Simulation summary

Formula & Space group & Case & Theory & Remark & Result \\
\hline
an extra Rh atom in fluorosilicate glass (SiOF) with 7% F & - & charge -1, Fermi level at mid-gap, mean over cells' lowest sites & PBEsol on r2SCAN geometries & not checked against measurements; the glass is a bond-switching model & formation energy in the Rh-rich limit (bulk Rh reference) 5.64 eV; insertion energy relative to an isolated Rh atom -1.03 eV \\
TiSi$_2$ & Fddd & Mn interstitial (Mn$_{\mathrm{i}}$) & optB86b-vdW on r2SCAN geometries & not checked against measurements & Mn defect formation energy (reference: elemental bulk Mn) 1.91 eV \\
Ta$_2$C & P$\bar{3}$m1 & W interstitial (W$_{\mathrm{i}}$) & optB86b-vdW on r2SCAN geometries & not checked against measurements & W defect formation energy (reference: elemental bulk W) 7.86 eV \\
TaC & Fm$\bar{3}$m & W interstitial (W$_{\mathrm{i}}$) & r²SCAN & not checked against measurements & W defect formation energy (reference: elemental bulk W) 11.63 eV \\
extra La atom in H-free amorphous silicon oxycarbide with 9% C & - & q = 0, average of the lowest-energy sites of the cells & PBEsol on r2SCAN geometries & not checked against measurements; the glass is a bond-switching model & formation energy in the La-rich limit (bulk La reference) -0.33 eV; insertion energy relative to an isolated La atom -5.07 eV \\
Al$_3$Sc & Pm$\bar{3}$m & Ni substitutional on Al (Ni$_{\mathrm{Al}}$) & RPBE on r2SCAN geometries & not checked against measurements & solution energy of Ni relative to bulk Ni and bulk Al -0.34 eV \\
Mg interstitial in a-AlN & - & in charge state +2, E$_F$ = (E$_{VBM}$ + E$_{CBM}$)/2, averaged over the most favourable site per cell & r2SCAN+rVV10 on r2SCAN geometries & not checked against measurements; a learned potential made the glass; the glass settled further in some cells & formation energy in the Mg-rich limit (bulk Mg reference) -0.03 eV; insertion energy relative to an isolated Mg atom -1.84 eV \\
Ti2CN & I41/amd & Ag on C's site, an ordered alloy & PBEsol on r2SCAN geometries & not checked against measurements & dissolution energy of Ag with bulk Ag and diamond as reference states 6.07 eV \\
Si$_3$N$_4$ glass & - & one Ar atom, lowest-energy interstitial site of one cell, centre 2.69 Å from the nearest pristine host atom, shortest contact with the host Ar···N 2.77 Å & PBE0-D3(BJ) on r2SCAN+rVV10 geometries & not checked against measurements; a learned potential made the glass & dissolution energy (referenced to the free gas, negative if favorable) 0.87 eV \\
CuAl$_2$ & I4/mcm & Au substitutional on Cu (Au$_{\mathrm{Cu}}$), chemical potentials bounded by the elemental phases or spontaneous vacancy formation, competing compounds not considered & optB86b-vdW on r2SCAN geometries & not checked against measurements & Au impurity formation energy in the Cu-rich limit, referenced to bulk Au -0.14 eV; Au impurity formation energy in the Al-rich limit, referenced to bulk Au -0.62 eV \\
NiSi & Pnma & Mo substitutional on Si (Mo$_{\mathrm{Si}}$) & optB86b-vdW on r2SCAN geometries & not checked against measurements & solution energy of Mo relative to bulk Mo and bulk Si 2.80 eV \\
Ir & Fm-3m & Cu on Ir's site & PBEsol on r2SCAN geometries & not checked against measurements & Cu defect formation energy (reference: elemental bulk Cu) 0.48 eV \\